Calculated properties

When Fe2CoGe (P4/mmm) is calculated with r2SCAN, the formation energy is -0.05 eV per atom.
When CdLi2Ge (P63/mmc) is calculated with r2SCAN+D4, the formation energy is -0.32 eV per atom.